Task: estimate the r2SCAN+rVV10 and r2SCAN result for Ag(C2H6N2S)(CN) (P-1, triclinic).
Answer: Frohlich constant for electrons 4.02, polaron binding energy for electrons 114 meV, electron-polaron mass m_pol 6.2 m_0, Fröhlich α (holes) 3.91, polaron binding energy for holes 118 meV and effective longitudinal optical phonon frequency 28 meV

Q: What does r2SCAN+rVV10 give for Al2BiSe4 (P4/nnc, tetragonal)?
A: The mean on-site interatomic force constant (IFC) for Bi is 87 N/m, the mean on-site interatomic force constant (IFC) for Al is 172 N/m and the mean on-site interatomic force constant (IFC) for Se is 125 N/m.